Simulation summary

Crystal & System & Method & Remark & Result \\
\hline
lanthanum- and fluorine-doped TiO2 anatase (1 La in place of titanium and 1 F in place of oxygen in 8 formula units) & stress-free Cm phase, most stable arrangement tested, ideal anatase frame with a ≤ b & PBEsol on r2SCAN+rVV10 geometries & not checked against measurements; functionals give different space groups & a-axis Born effective charge averaged over the Ti atoms 5.91 e; average Born effective charge of Ti along the b axis 6.39 e; mean titanium Born dynamical charge along c 5.54 e; a-axis Born effective charge averaged over the La atoms 3.62 e; average Born effective charge of La along the b axis 4.57 e; mean lanthanum Born dynamical charge along c 4.87 e \\
TiO2 in its rutile form & (100) film at +1% biaxial strain, space group C2/m, the ideal rutile cell's axes & PBEsol on r2SCAN+rVV10 geometries & not checked against measurements; its symmetry isn't settled & a-axis Born effective charge averaged over the Ti atoms 6.21 e; average Born effective charge of Ti along the b axis 6.42 e; mean titanium Born dynamical charge along c 7.65 e; a-axis Born effective charge averaged over the O atoms -3.11 e; average Born effective charge of O along the b axis -3.21 e; mean oxygen Born dynamical charge along c -3.82 e \\
rutile TiO2 with 1 Ge for Ti in 8 formula units & (101) film clamped to the lattice of IrO2, space group P-1, the ideal rutile cell's axes & PBEsol on r2SCAN+rVV10 geometries & not checked against measurements & a-axis Born effective charge averaged over the Ti atoms 6.24 e; average Born effective charge of Ti along the b axis 5.97 e; mean titanium Born dynamical charge along c 7.36 e; a-axis Born effective charge averaged over the Ge atoms 4.94 e; average Born effective charge of Ge along the b axis 4.79 e; mean germanium Born dynamical charge along c 5.39 e \\
zinc-doped TiO2 anatase with interstitial hydrogen (1 Zn in place of Ti and 2 H_int in 8 formula units) & energetically preferred among sampled configurations, mechanically free, P1 structure, axes a ≤ b of the anatase parent cell & PBEsol on r2SCAN+rVV10 geometries & not checked against measurements & a-axis Born effective charge averaged over the Ti atoms 6.34 e; average Born effective charge of Ti along the b axis 6.35 e; mean titanium Born dynamical charge along c 5.14 e; a-axis Born effective charge averaged over the Zn atoms 2.47 e; average Born effective charge of Zn along the b axis 2.49 e; mean zinc Born dynamical charge along c 2.87 e \\
rutile TiO2 supercell (8 formula units) with 2 Sc and 2 Ta substituting for Ti atoms & lowest arrangement found, stress-free, space group Imma, the ideal rutile cell's axes a ≤ b & PBEsol on r2SCAN+rVV10 geometries & not checked against measurements & a-axis Born effective charge averaged over the Ti atoms 5.56 e; average Born effective charge of Ti along the b axis 5.56 e; mean titanium Born dynamical charge along c 7.46 e; a-axis Born effective charge averaged over the Sc atoms 4.26 e; average Born effective charge of Sc along the b axis 4.26 e; mean scandium Born dynamical charge along c 4.96 e \\
a (001) superlattice of rutile TiO2 and HfO2 & 5 and 1 cation planes in turn, stress-free, space group C2/m, the ideal rutile cell's axes a ≤ b & PBEsol on r2SCAN+rVV10 geometries & not checked against measurements; the rutile cell can't hold a distortion that may lower it & a-axis Born effective charge averaged over the Ti atoms 6.07 e; average Born effective charge of Ti along the b axis 6.07 e; mean titanium Born dynamical charge along c 7.22 e; a-axis Born effective charge averaged over the Hf atoms 5.72 e; average Born effective charge of Hf along the b axis 5.72 e; mean hafnium Born dynamical charge along c 7.47 e \\
oxygen-deficient Ba-doped rutile TiO2 (2 Ti-site Ba and 2 O vacancies in 8 f.u.) & lowest-energy arrangement identified, zero stress, space group C2, ideal rutile cell setting with a ≤ b & PBEsol on r2SCAN+rVV10 geometries & not checked against measurements; the rutile cell is probably only metastable; the rutile cell is partly reconstructed; functionals give different space groups; the structure is a saddle, not a minimum & a-axis Born effective charge averaged over the Ti atoms 4.70 e; average Born effective charge of Ti along the b axis 4.57 e; mean titanium Born dynamical charge along c 5.34 e; a-axis Born effective charge averaged over the Ba atoms 2.89 e; average Born effective charge of Ba along the b axis 3.00 e; mean barium Born dynamical charge along c 2.56 e \\
anatase TiO2 with 1 Si for Ti in 8 formula units & stress-free, space group P-42m, the ideal anatase cell's axes a ≤ b & PBEsol on r2SCAN+rVV10 geometries & not checked against measurements & a-axis Born effective charge averaged over the Ti atoms 6.26 e; average Born effective charge of Ti along the b axis 6.26 e; mean titanium Born dynamical charge along c 5.57 e; a-axis Born effective charge averaged over the Si atoms 4.88 e; average Born effective charge of Si along the b axis 4.88 e; mean silicon Born dynamical charge along c 4.40 e \\
SrTiO3 in the perovskite structure with 4 La and 4 Ga substituting for Sr and Ti, respectively, per 8 f.u. & one SQS supercell relaxed to zero stress, P1 symmetry, pseudocubic a ≤ b ≤ c & PBEsol on r2SCAN+rVV10 geometries & not checked against measurements & a-axis Born effective charge averaged over the Ti atoms 6.20 e; average Born effective charge of Ti along the b axis 6.09 e; mean titanium Born dynamical charge along c 6.18 e; a-axis Born effective charge averaged over the Ga atoms 3.70 e; average Born effective charge of Ga along the b axis 3.70 e; mean gallium Born dynamical charge along c 3.72 e \\
oxygen-deficient Sc-doped rutile TiO2 (2 Ti-site Sc and 1 O vacancy in 16 f.u.) & lowest-energy arrangement identified, zero stress, space group P1, ideal rutile cell setting with a ≤ b & PBEsol on r2SCAN+rVV10 geometries & not checked against measurements; the rutile cell can't hold a distortion that may lower it & a-axis Born effective charge averaged over the Ti atoms 5.72 e; average Born effective charge of Ti along the b axis 5.72 e; mean titanium Born dynamical charge along c 6.91 e; a-axis Born effective charge averaged over the Sc atoms 4.28 e; average Born effective charge of Sc along the b axis 4.27 e; mean scandium Born dynamical charge along c 5.07 e \\
TiO2 (anatase, 8 f.u.) with V on 1 of the Ti sites and N on 1 of the O sites & stress-free Cm phase, most stable arrangement tested, ideal anatase frame with a ≤ b & PBEsol on r2SCAN+rVV10 geometries & not checked against measurements & a-axis Born effective charge averaged over the Ti atoms 6.65 e; average Born effective charge of Ti along the b axis 6.21 e; mean titanium Born dynamical charge along c 5.82 e; a-axis Born effective charge averaged over the V atoms 6.03 e; average Born effective charge of V along the b axis 5.13 e; mean vanadium Born dynamical charge along c 4.96 e \\
TiO2 in its rutile form & (101) film strained 50% of the way to the lattice of MoO2, space group P1, the ideal rutile cell's axes & PBEsol on r2SCAN+rVV10 geometries & not checked against measurements; its symmetry isn't settled & a-axis Born effective charge averaged over the Ti atoms 5.76 e; average Born effective charge of Ti along the b axis 5.97 e; mean titanium Born dynamical charge along c 7.58 e; a-axis Born effective charge averaged over the O atoms -2.88 e; average Born effective charge of O along the b axis -2.99 e; mean oxygen Born dynamical charge along c -3.79 e \\
rutile TiO2–SiO2 with (100) superlattice ordering & alternating 3 and 1 cation planes, zero stress, space group P2/m, ideal rutile axes & PBEsol on r2SCAN+rVV10 geometries & not checked against measurements & a-axis Born effective charge averaged over the Ti atoms 5.24 e; average Born effective charge of Ti along the b axis 5.36 e; mean titanium Born dynamical charge along c 7.63 e; a-axis Born effective charge averaged over the Si atoms 5.80 e; average Born effective charge of Si along the b axis 5.23 e; mean silicon Born dynamical charge along c 4.24 e \\
anatase TiO2 co-doped with 1 Ga and 1 V on Ti sites per 8 formula units & minimum-energy configuration among those examined, no residual stress, sp. gr. P-42m, anatase parent-cell axes (a ≤ b) & PBEsol on r2SCAN+rVV10 geometries & not checked against measurements & a-axis Born effective charge averaged over the Ti atoms 6.51 e; average Born effective charge of Ti along the b axis 6.51 e; mean titanium Born dynamical charge along c 5.82 e; a-axis Born effective charge averaged over the Ga atoms 4.61 e; average Born effective charge of Ga along the b axis 4.61 e; mean gallium Born dynamical charge along c 3.40 e \\
Hf-substituted perovskite SrTiO3 (1 Hf on Ti sites per 4 formula units) & (111) film biaxially strained by +2%, P1 structure, pseudo-cubic cell with a ≤ b ≤ c & PBEsol on r2SCAN+rVV10 geometries & not checked against measurements; for one orientation of the dopants & a-axis Born effective charge averaged over the Ti atoms 6.27 e; average Born effective charge of Ti along the b axis 6.34 e; mean titanium Born dynamical charge along c 6.03 e; a-axis Born effective charge averaged over the O atoms -2.94 e; average Born effective charge of O along the b axis -2.96 e; mean oxygen Born dynamical charge along c -2.90 e \\
oxygen-deficient Ca-doped rutile TiO2 (1 Ti-site Ca and 1 O vacancy in 12 f.u.) & lowest-energy config. found, stress = 0, SG Pm, ideal rutile axes a ≤ b & PBEsol on r2SCAN+rVV10 geometries & not checked against measurements; the rutile cell is partly reconstructed; the rutile cell can't hold a distortion that may lower it & a-axis Born effective charge averaged over the Ti atoms 5.62 e; average Born effective charge of Ti along the b axis 5.62 e; mean titanium Born dynamical charge along c 6.73 e; a-axis Born effective charge averaged over the Ca atoms 2.96 e; average Born effective charge of Ca along the b axis 2.96 e; mean calcium Born dynamical charge along c 2.73 e \\
rutile TiO2–SiO2 with (101) superlattice ordering & alternating slabs of 1 and 3 cation planes, no applied stress, P21, directions indexed on the ideal rutile cell & PBEsol on r2SCAN+rVV10 geometries & not checked against measurements & a-axis Born effective charge averaged over the Ti atoms 5.87 e; average Born effective charge of Ti along the b axis 6.23 e; mean titanium Born dynamical charge along c 5.04 e; a-axis Born effective charge averaged over the Si atoms 3.95 e; average Born effective charge of Si along the b axis 3.89 e; mean silicon Born dynamical charge along c 4.64 e \\
scandium-doped TiO2 anatase with interstitial hydrogen (1 Sc in place of Ti and 1 H_int in 16 formula units) & lowest-energy configuration found, zero stress, space group Pm, axes of the ideal anatase cell with a ≤ b & PBEsol on r2SCAN+rVV10 geometries & not checked against measurements & a-axis Born effective charge averaged over the Ti atoms 6.48 e; average Born effective charge of Ti along the b axis 6.30 e; mean titanium Born dynamical charge along c 5.61 e; a-axis Born effective charge averaged over the Sc atoms 4.71 e; average Born effective charge of Sc along the b axis 4.07 e; mean scandium Born dynamical charge along c 4.16 e \\
rutile TiO2 with 1 Ga for Ti and 1 interstitial Li in 8 formula units & lowest arrangement found, stress-free, space group P-1, the ideal rutile cell's axes a ≤ b & PBEsol on r2SCAN+rVV10 geometries & not checked against measurements & a-axis Born effective charge averaged over the Ti atoms 5.50 e; average Born effective charge of Ti along the b axis 5.97 e; mean titanium Born dynamical charge along c 7.06 e; a-axis Born effective charge averaged over the Ga atoms 3.85 e; average Born effective charge of Ga along the b axis 3.78 e; mean gallium Born dynamical charge along c 4.30 e \\
perovskite SrTiO3 with 3 Ba for Sr in 4 formula units & lowest arrangement found, (111) film clamped to the lattice of SrRuO3, space group Pm, pseudocubic axes a ≤ b ≤ c & PBEsol on r2SCAN+rVV10 geometries & not checked against measurements; for one orientation of the dopants & a-axis Born effective charge averaged over the Ti atoms 6.75 e; average Born effective charge of Ti along the b axis 6.71 e; mean titanium Born dynamical charge along c 6.71 e; a-axis Born effective charge averaged over the O atoms -3.16 e; average Born effective charge of O along the b axis -3.15 e; mean oxygen Born dynamical charge along c -3.15 e \\
SrTiO3/LaAlO3 superlattice (perovskite structure, (111) orientation) & 3 cation planes alternating with 1, at zero stress, P1 space group, pseudo-cubic axes ordered a ≤ b ≤ c & PBEsol on r2SCAN+rVV10 geometries & not checked against measurements & a-axis Born effective charge averaged over the Ti atoms 6.37 e; average Born effective charge of Ti along the b axis 6.41 e; mean titanium Born dynamical charge along c 6.38 e; a-axis Born effective charge averaged over the Al atoms 3.98 e; average Born effective charge of Al along the b axis 3.97 e; mean aluminum Born dynamical charge along c 3.99 e \\
SrTiO3 in the perovskite structure with 1 Zn and 2 La substituting for Ti and Sr, respectively, per 8 f.u. & lowest-energy configuration found, zero stress, space group P1, pseudocubic axes with a ≤ b ≤ c & PBEsol on r2SCAN+rVV10 geometries & not checked against measurements & a-axis Born effective charge averaged over the Ti atoms 6.51 e; average Born effective charge of Ti along the b axis 6.59 e; mean titanium Born dynamical charge along c 6.51 e; a-axis Born effective charge averaged over the Zn atoms 2.85 e; average Born effective charge of Zn along the b axis 2.81 e; mean zinc Born dynamical charge along c 2.79 e \\
anatase TiO2 with 1 N for O and 1 F for O in 16 formula units & lowest arrangement found, stress-free, space group Pmm2, the ideal anatase cell's axes a ≤ b & PBEsol on r2SCAN+rVV10 geometries & not checked against measurements & a-axis Born effective charge averaged over the Ti atoms 6.48 e; average Born effective charge of Ti along the b axis 6.34 e; mean titanium Born dynamical charge along c 5.67 e; a-axis Born effective charge averaged over the O atoms -3.40 e; average Born effective charge of O along the b axis -3.08 e; mean oxygen Born dynamical charge along c -2.86 e \\
Ca-substituted Ruddlesden-Popper Sr3Ti2O7 (1 Ca on Sr sites per 2 f.u.) & stress-free, space group P1, the ideal Ruddlesden-Popper cell's axes a ≤ b & PBEsol on r2SCAN+rVV10 geometries & not checked against measurements & a-axis Born effective charge averaged over the Ti atoms 7.02 e; average Born effective charge of Ti along the b axis 7.01 e; mean titanium Born dynamical charge along c 5.84 e; a-axis Born effective charge averaged over the O atoms -3.05 e; average Born effective charge of O along the b axis -3.05 e; mean oxygen Born dynamical charge along c -2.82 e \\
anatase TiO2 with 1 Sc for Ti and 1 F for O in 8 formula units & lowest arrangement found, stress-free, space group Cmm2, the ideal anatase cell's axes a ≤ b & PBEsol on r2SCAN+rVV10 geometries & not checked against measurements & a-axis Born effective charge averaged over the Ti atoms 6.10 e; average Born effective charge of Ti along the b axis 6.48 e; mean titanium Born dynamical charge along c 5.57 e; a-axis Born effective charge averaged over the Sc atoms 3.72 e; average Born effective charge of Sc along the b axis 4.62 e; mean scandium Born dynamical charge along c 4.22 e \\
scandium- and fluorine-doped TiO2 anatase (1 Sc in place of titanium and 1 F in place of oxygen in 16 formula units) & lowest-energy ordering found, stress-free Pmm2 structure, ideal anatase setting with a ≤ b & PBEsol on r2SCAN+rVV10 geometries & not checked against measurements & a-axis Born effective charge averaged over the Ti atoms 6.31 e; average Born effective charge of Ti along the b axis 6.50 e; mean titanium Born dynamical charge along c 5.63 e; a-axis Born effective charge averaged over the Sc atoms 3.84 e; average Born effective charge of Sc along the b axis 4.77 e; mean scandium Born dynamical charge along c 4.16 e \\
aluminum- and fluorine-doped TiO2 anatase (1 Al in place of titanium and 1 F in place of oxygen in 16 formula units) & lowest-energy configuration found, zero stress, space group Pm, axes of the ideal anatase cell with a ≤ b & PBEsol on r2SCAN+rVV10 geometries & not checked against measurements & a-axis Born effective charge averaged over the Ti atoms 6.31 e; average Born effective charge of Ti along the b axis 6.44 e; mean titanium Born dynamical charge along c 5.53 e; a-axis Born effective charge averaged over the Al atoms 3.36 e; average Born effective charge of Al along the b axis 3.75 e; mean aluminum Born dynamical charge along c 3.68 e \\
rutile-type TiO2 with 1 substitutional Mg on the Ti sublattice and 2 interstitial H per 8-formula-unit cell & most stable of the configurations tested, unstressed, monoclinic Cm, axes as in ideal rutile with a ≤ b & PBEsol on r2SCAN+rVV10 geometries & not checked against measurements & a-axis Born effective charge averaged over the Ti atoms 5.39 e; average Born effective charge of Ti along the b axis 5.59 e; mean titanium Born dynamical charge along c 6.80 e; a-axis Born effective charge averaged over the Mg atoms 2.45 e; average Born effective charge of Mg along the b axis 2.34 e; mean magnesium Born dynamical charge along c 2.57 e \\
rutile TiO2 supercell (8 formula units) with 1 Al and 1 Ta substituting for Ti atoms & lowest-energy config. found, fully strained (101) epi film on MoO2, SG P1, ideal rutile a, b, c axes & PBEsol on r2SCAN+rVV10 geometries & not checked against measurements; for one orientation of the dopants & a-axis Born effective charge averaged over the Ti atoms 5.08 e; average Born effective charge of Ti along the b axis 5.36 e; mean titanium Born dynamical charge along c 6.82 e; a-axis Born effective charge averaged over the Al atoms 3.42 e; average Born effective charge of Al along the b axis 3.71 e; mean aluminum Born dynamical charge along c 4.29 e \\
TiO2:Te (rutile, 1 Te_Ti in 16 f.u.) & stress-free, space group Fmm2, the ideal rutile cell's axes a ≤ b & PBEsol on r2SCAN+rVV10 geometries & not checked against measurements; its symmetry isn't settled & a-axis Born effective charge averaged over the Ti atoms 6.29 e; average Born effective charge of Ti along the b axis 6.29 e; mean titanium Born dynamical charge along c 7.61 e; a-axis Born effective charge averaged over the Te atoms 6.22 e; average Born effective charge of Te along the b axis 6.22 e; mean tellurium Born dynamical charge along c 7.77 e \\
rutile TiO2–ZrO2 with (101) superlattice ordering & alternating 2 and 1 cation planes, zero stress, space group P21/c, ideal rutile axes & PBEsol on r2SCAN+rVV10 geometries & not checked against measurements; the rutile cell can't hold a distortion that may lower it & a-axis Born effective charge averaged over the Ti atoms 5.88 e; average Born effective charge of Ti along the b axis 6.23 e; mean titanium Born dynamical charge along c 6.77 e; a-axis Born effective charge averaged over the Zr atoms 5.59 e; average Born effective charge of Zr along the b axis 5.63 e; mean zirconium Born dynamical charge along c 7.52 e \\
a (100) superlattice of rutile TiO2 and GeO2 & 1 and 3 cation planes in turn, stress-free, space group P2/m, the ideal rutile cell's axes & PBEsol on r2SCAN+rVV10 geometries & not checked against measurements & a-axis Born effective charge averaged over the Ti atoms 4.31 e; average Born effective charge of Ti along the b axis 4.89 e; mean titanium Born dynamical charge along c 7.60 e; a-axis Born effective charge averaged over the Ge atoms 4.58 e; average Born effective charge of Ge along the b axis 4.43 e; mean germanium Born dynamical charge along c 4.44 e \\